Computed values

formula; space group; system; theory; remark; result; expt.
BeO; F-43m; (110) surface, 13.4 Å film; HISS; -; calculated direct band gap 8.271 eV; bulk BeO (P63mc): band gap 10.6 eV
CdPSe₂S; C2/m; ultrathin sheet, 2L; HSE06+D3; -; "calculated direct band gap 2.868 eV; directional harmonic mean hole mass ⟨1/mh*⟩⁻¹ 0.553 m0"; -
MgPb₃S₃Se; Cm; (010) facet, 10.2 Å thin film; HSE06; -; calculated direct band gap 1.435 eV; -
MgCuP; P63mc; -; sX-LDA; -; calculated direct band gap 0.943 eV; -
ordered CdS₀.₈Se₀.₂; I4̄; (100) facet, 13.9 Å thin film; HISS+SOC; -; calculated direct band gap 2.197 eV; -
Y₂Ge₃N₄O₃; P4̄2₁m; (100) facet, 11.7 Å thin film; HSEsol; -; calculated direct band gap 3.295 eV; -
Ge2SnF8; C2/m; sheet, 1 layer; HSE06; -; "calculated direct band gap 4.904 eV; directional harmonic mean hole mass ⟨1/mh*⟩⁻¹ 2.425 m0"; -
FrK2H3; P-3m1; (11-20) surface, 4.1 Å film; HSE06; -; calculated direct band gap 3.254 eV; -
BeZnS₂; Cm; (010) facet, 9.0 Å thin film; HSE06; -; calculated direct band gap 4.162 eV; -
calcium nitride hydride (Ca₂NH); R3̄m; (112̄0) facet, 14.1 Å thin film; HSE06; -; calculated direct band gap 2.034 eV; -
Al₂Si₂O₇; C2/m; (010) facet, 12.2 Å thin film; HSE06; -; calculated direct band gap 6.594 eV; -
LaPTe; -; (010) film, about 8 Å thick (on the ordered crystal's own axes), with S for the outermost Te; GGA-PBEsol; -; calculated direct band gap 0.218 eV; -
IrAsTe; P2₁3; (001) facet, 6.2 Å thin film; r²SCAN; -; calculated direct band gap 0.531 eV; -
YScSb₂; -; thin (001)-oriented layer, ≈8-Å-thick layer, film plane {110} in the underlying cubic frame, outermost Sb exchanged for P; HSE06; -; calculated direct band gap 0.927 eV; -
zinc telluride (ZnTe); P6₄22; -; HSE06; -; calculated direct band gap 1.279 eV; ZnTe (F-43m): band gap 2.26 eV (bulk)
CaZrP₂; -; thin (112̄0)-oriented layer, ca. 9 Å thick, in the ordered crystal's own setting, outermost Ca sites occupied by Cd; r²SCAN; doubtful: the gap is so narrow that the bands may be crossed or inverted; calculated direct band gap 0.125 eV; -